Computed values

We ran r²SCAN on SnPd2Ba in P6_3/mmc, No. 194 and found that its magnetic moment is 0.00 μB/atom.